* m-zirconia, substitutional lithium on the zirconium site (Li_Zr), charge -1, C1 symmetry, atom: the defect's O, with 1 O, 2 Zr and 1 Li as neighbours: r²SCAN single-atom (Einstein) wavenumber (stiffest axis, with all other atoms held) 644 cm-1, single-atom (Einstein) wavenumber (middle axis, with all other atoms held) 495 cm-1, single-atom (Einstein) wavenumber (softest axis, with all other atoms held) 266 cm-1
* F-terminated m-HfO2(-111) (18.3 F nm⁻²), ligand transfer F* + SiFCl3 → Cl* + SiF2Cl2, which hands Cl to a top Hf atom (originally bonded to 5 F and 3 O), lateral cell area of 1.31 nm²: RPBE//r²SCAN+rVV10 (remark: r2SCAN+rVV10 missed its lab check on barriers; other bonds change too; the barrier may be largely the molecule's release from another site; the product has a lower form; the starting site has a lower form; the surface is metastable, as it has a lower form) overall barrier (largest rise from any state to a later one, desorption included) 1.76 eV
* zinc-assisted abstraction MoO2Br2* + Zn* → MoO2Br* + ZnBr* on Mo(110) precovered with 14.3 Zn per nm², simulation cell of 1.12 nm² in the surface plane: rev-vdW-DF2 (remark: this method missed its lab check on clean surfaces' barriers; the clean surface's value is doubtful; the top lies below the separated reactants or products) energy of the transition state less that on the clean surface, both relative to the gas 3.48 eV
* clean Pt(111) surface, O atom (bonded to Ru) of intact adsorbed RuO4, adsorbate coverage of 0.94 per nm²: r²SCAN ΔSCF on r²SCAN+rVV10 geometries (remark: not checked against measurements; a charge-transfer final state, so the main line may lie higher) core-level O 1s binding-energy shift (relative to O bonded to Ru in gaseous RuO4, after adding the adsorbate-free surface's work function) -4.50 eV, final-state (screening) part of the O 1s shift (relative to O bonded to Ru in gaseous RuO4, after adding the adsorbate-free surface's work function) -3.74 eV
* Rh(100) with adsorbed CHCHCCH: r²SCAN+rVV10//rev-vdW-DF2 (remark: the same calculation in rev-vdW-DF2 missed its lab check) formation energy (against CH4(g) and H2(g)) 3.46 eV
* clean GaAs(001)-c(4×4)β surface, reaction AsH2C(CH3)3(g) → AsHC(CH3)3* + H* (dissociative adsorption) at the two atoms of one dimer (bare As and bare As), at the center dimer of a dimer block, 1.28 nm² supercell: HSE06-D3(BJ)//r²SCAN+rVV10 (remark: r2SCAN+rVV10 missed its lab check on barriers) activation barrier (from the adsorbed state) 1.77 eV, transition-state energy (relative to the separated reactants) 1.05 eV, overall barrier (largest rise from any state to a later one) 1.77 eV
* a-In-Zn-O (cation ratio In:Zn = 5:1), O atom (neighbours Zn at 1.89 Å (which has 4 O), In at 2.13 Å (6 O), In at 2.19 Å (6 O), In at 2.23 Å (5 O)), melt-quench model no. 5, without defects, 1 eV smearing, energy calibration from the experimental ZnO peak position: r²SCAN with a full core hole (remark: not checked against measurements; a learned potential made the glass) peak cross-section of the O K-edge absorption (1st of 2 peaks) 1.15 Mb, peak cross-section of the O K-edge absorption (2nd of 2 peaks) 0.87 Mb
* a-Ga-Zn-O (cation ratio Ga:Zn = 5:1), O atom (bonded to 2 Ga and 1 Zn at 1.82 to 2.07 Å), non-defective cell, melt-quench realization 6: LAK on r²SCAN geometries (remark: such values missed their lab check; a learned potential made the glass) quadrupole coupling C_Q of ¹⁷O -6.75 MHz
* silicon carbide in P6_3mc, substitutional P on the C site at the Si core of the basal 30° Shockley partial dislocation, 4H polytype, Burgers vector 1/3⟨1-100⟩, line along ⟨11-20⟩, glide plane (0001), core structure: glide set, with its core atoms paired along the line, one defect per 12.3 Å of line: r²SCAN (remark: this method missed its lab check in Si) binding energy to the dislocation (positive if they attract, charge +1) 0.99 eV
* W(110)-(2×1)-O (θ = 1/2, 3-fold hollow sites), surface W atom (bonded to O and 10 W, and to N of the adsorbate; 1.0 Å below the adsorbate-free surface's top heavy atom; one of 2 alike) beside the adsorbed product of the step Hf(NMe2)4 → Hf(NMe2)3* + NMe2*, adsorbate coverage of 0.88 per nm²: r²SCAN on r²SCAN+rVV10 geometries (remark: the product may have lower forms) Bader charge of W (ground state) 0.45 e, Bader charge of W (with the core hole, counting its charge) -0.12 e
* SiH3SiH2SiH2 adsorbed on Si-terminated IrSi(011) (axes b < a < c) precovered with 2.5 CH2CHCH2 per nm², simulation cell of 1.57 nm² in the surface plane: r²SCAN+rVV10//rev-vdW-DF2 (remark: the same calculation in rev-vdW-DF2 missed its lab check on clean surfaces; the layer rearranges into a higher form than its reference, and a lower one may exist; an adsorbate has partly split; an adsorbed state may be short-lived) formation energy (against SiH4(g) and H2(g)) -1.29 eV, change in adsorption energy from the clean surface (positive if weaker) 1.22 eV
* reaction TiF4* + Al* → TiF3* + AlF* on Al-terminated γ-TiAl(110) precovered with 17.5 Al per nm², simulation cell of 1.37 nm² in the surface plane: harmonic transition-state theory on RPBE//rev-vdW-DF2 (remark: the barrier may be too low, as DFT didn't follow the whole path; may be too fast, as any rise to the separated fragments isn't counted) log10 of the forward rate constant in s⁻¹ (200 °C, per site at unit coverages) 6.4, log10 of the forward rate constant in s⁻¹ (300 °C, per site at unit coverages) 7.7, log10 of the forward rate constant in s⁻¹ (400 °C, per site at unit coverages) 8.6